Mg$_{2}$Al$_{2}$S$_{3}$Te$_{2}$ in No. 164, under 1.5 GPa
functional: DD-RSH-CAM+SOC
calculated minimum direct band gap: 4.032 eV

zinc-blende InP in No. 216, ε_[110] = +1.6%, uniaxial
functional: r2SCAN0
calculated minimum direct band gap: 2.160 eV
lab value: unstrained InP (cubic (-43m), F-43m): band gap 1.35 eV